* Hf3Te2 (001)/Nb2AlC (0001): r2SCAN+rVV10 ideal work of separation 2.21 J/m², minimum atom–atom distance between film and substrate 2.74 Å, work function difference (film minus the substrate) -0.687 eV
* ditantalum silicide (101)/LaMg (100): r2SCAN+rVV10 ideal work of separation 2.64 J/m², minimum atom–atom distance between film and substrate 2.77 Å, work function difference (film minus the substrate) 1.52 eV